Si3N4 on the polar planes of Al0.25Ga0.75N, interstitial H (charge -1; 4.6 Å into the Al0.25Ga0.75N from the interface at the N face (000-1) of Al0.25Ga0.75N; nearest its centre are H at 0.0 Å, Al at 1.8 Å and Al at 1.8 Å) in a stack / PBEsol on HSE06 geometries (remark: atoms' shifts narrowly missed their lab check; one small model of the interface) / initial-state shift in the 2p binding energy of one gallium atom caused by the defect centered 2.6 Å away -0.33 eV / initial-state shift in the 2p binding energy of one aluminum atom caused by the defect centered 2.7 Å away -0.33 eV / initial-state shift in the 2p binding energy of one gallium atom caused by the defect centered 3.6 Å away -0.50 eV / defect-induced Al 2p BE shift without final-state effects (mean of 2 atoms 3.7 Å from the defect center) -0.50 eV / initial-state shift in the 2p binding energy of one gallium atom caused by the defect centered 3.7 Å away -0.50 eV